Computed values

1. low-density a-InGaZnO<sub>4</sub> (ρ = 5.53 g/cm³), Ga atom (bonded to 5 O; 2.67 Å from the defect) at interstitial H (charge -1; as H on metal; nearest metals Zn at 1.7 Å, Zn at 1.9 Å, Zn at 2.1 Å, Ga at 2.7 Å and Zn at 2.7 Å): DFT-r2SCAN (remark: not checked against measurements; a learned potential made the glass; usually not the lowest form at this charge; without the cell's charged background, about 0.2 eV higher per unit of positive charge; with the core hole its sign may differ) Ga 1s binding energy shift in the initial-state approximation, relative to the Ga mean in the pristine film -0.22 eV, Ga 1s BE shift (initial state only, same atom, defective minus pristine) -0.15 eV